Calculated properties

r2SCAN on r2SCAN+rVV10 geometries gives a surface Mo atom (bonded to 10 Mo, and to 2 C of the adsorbate; 0.1 Å above the adsorbate-free surface's top heavy atom) beside intact adsorbed RuCp2 on pristine Mo(110) (areal coverage of 0.89 per square nanometer) (remark: partly dissociated, with a bond stretched by over 18%) a net Bader charge of the molybdenum atom in the ground state of 0.24 e and a Q_Bader of Mo (final state, incl. core-hole charge) of -0.20 e.